First-principles data

V_O near the interface of amorphous SiO2 deposited on monolayer MoS2, at a depth of 6.1 Å in amorphous SiO2 from interface 1, 2-fold coordinated by Si; HISS (remark: one site in one model; shallow levels aren't counted); stable charge with the Fermi level at the VBM of monolayer MoS2: 2 e; stable charge with the Fermi level at the CBM of monolayer MoS2: 0.00 e
O dangling bond (backed by two Al) near the interface of amorphous Al2O3 on monolayer MoS2, 1.3 Å deep in a-Al2O3, measured from interface 1; TASK (remark: one site in one model; shallow levels aren't counted; the defect moves or rebonds away from this site; includes a wider rearrangement of the stack; its depth differs with its charge); stable charge with the Fermi level at the VBM of monolayer MoS2: 1 e; stable charge with the Fermi level at the CBM of monolayer MoS2: -1 e
an S vacancy with added F near the interface of h-BN on monolayer MoS2, 1.5 Å into the monolayer MoS2 from interface 1; HSE06+D3(BJ) (remark: one site in one model; shallow levels aren't counted; includes a wider rearrangement of the stack); stable charge with the Fermi level at the VBM of monolayer MoS2: 1 e; stable charge with the Fermi level at the CBM of monolayer MoS2: -1 e